Calculated properties

silanol-terminated SiO2(101) in the α-cristobalite structure, αOH = 4.9 OH/nm² (single silanols only), reaction O-Mn(C5H5)* + NH3 → O-Mn(NH2)* + CpH (co-reactant's ligand exchange; following O-H* + MnCp2 → O-Mn(C5H5)* + CpH; the grafted Mn is bonded to one O and one OH of the surface), surface supercell of 1.63 nm²; rev-vdW-DF2//r2SCAN+rVV10 (remark: not checked against measurements; the reference surface isn't in its lowest form); adsorption energy prior to reaction, negative for binding -0.87 eV; energy change on going from the separated reactants to the separated products 0.42 eV; reaction energy excluding product desorption (separated reactants to adsorbed products) -0.21 eV; desorption energy of the volatile product 0.63 eV
H-terminated Ge(001)-(2×1) except at the reaction site, reaction SbCl3(g) → SbCl2* + Cl* (dissociative adsorption) at the two atoms of one dimer (bare Ge and bare Ge), surface supercell of 2.56 nm²; HSE06-D3(BJ)//r2SCAN+rVV10 with a ωB97M-V cluster correction (remark: not checked against measurements); adsorption energy prior to reaction, negative for binding -0.68 eV; reaction energy relative to the separated reactants -2.41 eV
Si(111):Cl with one Cl per top Si, etch step (*Si)2SiCl2 + F(g) → (*Si)SiCl2F + *Si• (F• breaking the Si-Si back bond; once the site has reacted with 1 Cl2), cell area 1.15 nm²; HSE06-D3(BJ)//r2SCAN+rVV10 with a CCSD(T) cluster correction (remark: not checked against measurements; an adsorbed atom starts beneath the surface; includes the strain of a crowded layer); pre-reaction adsorption energy, negative for a bound state -0.16 eV